According to PBE, the ordered GaP0.4As0.4Sb0.2(100) surface [Imm2] (8.0-Å-thick slab) has an E_vac − E_CBM of 4.01 eV.
According to PBE, the (110) surface of SnGe [F-43m] (11.0 Å film, hydrogen-capped) has an E_vac − E_CBM of 4.16 eV.
According to r2SCAN, the PbCdSSe(11-20) surface [R3m] (8.1-Å-thick slab) has an E_vac − E_CBM of 3.12 eV.
According to LDA, the Sc2InAl3N6(10-10) surface [P31m] (14.8-Å-thick slab) has an E_vac − E_CBM of 2.49 eV.
At the PBE level, the Ge2ScSbTe5(010) surface [Cm] (5.9-Å-thick slab) shows an E_vac − E_CBM of 3.60 eV.
According to PBE, the rutile TiO2(001) surface [P4_2/mnm] (5.9-Å-thick slab) has an E_vac − E_CBM of 4.16 eV. Measurements on TiO2 (rutile, P42/mnm) find an electron affinity of 4 eV.
According to PBE, the AgBiAsI(11-20) surface [R3m] (8.3-Å-thick slab) (remark: doubtful: the cells may differ in a second way, such as a distortion that only some of them made, so their differences needn't come from the stated change) has an E_vac − E_CBM of 4.45 eV.
According to LDA, a sheet of SnZnSe2 [R3m] (1 layer) (remark: doubtful) has an E_vac − E_CBM of 4.20 eV.
According to PW91, the Hf3As2S3(10-10) surface [P-62m] (6.2-Å-thick slab) has an E_vac − E_CBM of 3.25 eV.
According to PBEsol+D3(BJ), a (100) film of SiO2 (about 8 Å thick, with S for the outermost O) has an E_vac − E_CBM of 3.77 eV.
At the r2SCAN level, the ilmenite-type ZnTiO3(0001) surface [R-3] (9.2-Å-thick slab) shows an E_vac − E_CBM of 3.19 eV.
At the r2SCAN level, a nanosheet of ScSbSTe2 (remark: doubtful) shows an E_vac − E_CBM of 3.30 eV.